Calculated properties

Crystal & Case & Theory & Remark & Result \\
\hline
α-cristobalite SiO2(101) with 4.9 NH2 per nm² & etch step (*O)SiF3 + HF(g) + H2O(g) → *OH + H2O(g) + SiF4(g) (HF breaking the last Si-O back bond, with H2O as the proton's relay; once the site has reacted with 2 HF), 1.63 nm² cell & r2SCAN+rVV10 & the saddle covers only a later part of the step; the surface is metastable, as it has a lower form & dipole change Δμ per cell along the outward surface normal (TS minus starting surface) -0.52 e Å \\
hydrogen-terminated germanium (110) with one Ge-H bond per top-layer atom & etch step (*Ge)(*GeH)2Ge• + BCl3(g) → (*Ge)(*GeH)2GeCl + BCl2(g) (the dangling bond taking Cl from BCl3), 1.36 nm² supercell & r2SCAN+rVV10 & - & dipole change Δμ per cell along the outward surface normal (TS minus starting surface) -0.36 e Å; Hirshfeld charge on the reacting Ge atom at the transition state 0.10 e; Hirshfeld charge on the reacting B atom at the transition state 0.06 e; Hirshfeld charge on the reacting Cl atom at the transition state -0.08 e; Δμ per cell along the outward normal (final minus initial surface, any gaseous product removed) -0.15 e Å \\
hydrogen-terminated silicon (111) with one Si-H bond per top-layer atom & etch step (*Si)SiBr3 + HF(g) → *SiH + SiBr3F(g) (HF breaking the last Si-Si back bond), 1.15 nm² supercell & r2SCAN+rVV10 & - & Δμ per cell along the outward normal (final minus initial surface, any gaseous product removed) 0.18 e Å \\
Si0.5Ge0.5(100)-(2×1), with one F on each dimer atom & etch step (*Si)GeF3 + HF(g) → *SiH + GeF4(g) (HF breaking the last Ge-Si back bond; once the site has reacted with 2 F2), at the Ge that starts bonded to F at 1.70, F at 1.76, F at 1.76, F at 2.27 and Si at 2.37 Å, whose 2.37 Å bond breaks, 1.22 nm² cell & r2SCAN+rVV10 & may include the relief of strain in an etched pit; one random arrangement of the alloy; other bonds change too & Δμ per cell along the outward normal (final minus initial surface, any gaseous product removed) 0.20 e Å \\
uncovered AlN (10$\bar{1}$0) crystal face & etch step *AlCl + Cl2(g) → *AlCl-Cl + Cl (on 1 Al), where Cl is shared with Al (Cl2 splitting its Cl-Cl bond; once the site has reacted with 1 Cl2), 0.93 nm² supercell & r2SCAN+rVV10 & the product is barely a minimum & Δμ$_z$ per cell (surface with adsorbed products − initial surface, z pointing out of the surface) -0.24 e Å \\